[r²SCAN-D4/SMD//B3LYP-D4 with no outer waters] aqueous conversion of [MoO2(OH)2(H2O)] (distorted trigonal bipyramidal, singlet) to [MoO2(OH)2] (tetrahedral, singlet), any H2O consumed or released counted as liquid water (remark: not checked against measurements): ΔG° at 25 °C = -2.3 kJ mol⁻¹
[LC-ωPBE-D3(BJ)/SMD//B3LYP-D4 with no outer waters] the aqueous conversion of [Ta(C2H3O2)(OH)5]⁻ (octahedral, singlet, ligand bound by 1 carboxyl O) to [Ta(C2H3O2)(OH)5]⁻ (pentagonal bipyramidal, singlet, ligand bound by 2 carboxyl O), ligand, in any protonation state: acetate (remark: not checked against measurements): ΔG° at 25 °C = 7.5 kJ mol⁻¹
[LC-ωPBE-D3(BJ)/SMD//B3LYP-D4 with no outer waters] the aqueous conversion of [Zn(C4H4O5)(H2O)5] (octahedral, singlet, ligand bound by 1 carboxyl O, protonated at alcohol O) to [Zn(C4H4O5)(H2O)4] (octahedral, singlet, ligand bound by 2 carboxyl O, protonated at alcohol O), balanced by liquid water; ligand, in any protonation state: L-malate (remark: not checked against measurements): ΔG° at 25 °C = 5.0 kJ mol⁻¹
[PBE0-D3(BJ)/SMD//B3LYP-D4 with no outer waters] aqueous conversion of [Zn(C4H5NO4)(H2O)3] (octahedral, singlet, ligand bound by 1 amine N and 2 carboxyl O) to [Zn(C4H5NO4)(H2O)4] (octahedral, singlet, ligand bound by 1 amine N and 1 carboxyl O), balanced by liquid water; ligand, in any protonation state: iminodiacetate (remark: not checked against measurements): ΔG° at 25 °C = 31.7 kJ mol⁻¹